Computed values

- RhCl adsorbed on Si-terminated RhSi(011) (MnP type, axes b < a < c) carrying 15.2 preadsorbed Si per nm², periodic surface cell of 1.58 square nanometres: rev-vdW-DF2 (remark: this method missed its lab check on clean surfaces; the surface itself rearranges) E_form (ref. Rh(s), HCl(g), H2(g)) -1.76 eV
- pristine Co(0001), Al atom (in AlCl2; bonded to 2 Cl, and to 3 Co of the surface) of the adsorbed product of the step AlCl3 → AlCl2* + Cl*, coverage 1.19 × 10¹⁴ cm⁻²: r2SCAN on r2SCAN+rVV10 geometries (remark: the product may have lower forms) Bader atomic charge q(Al) in the electronic ground state 1.86 e, final-state Bader charge of Al, including the core-hole charge 1.03 e, gain in QTAIM electron population of the adsorbate due to the core hole (exaggerates the charge transfer) 1.63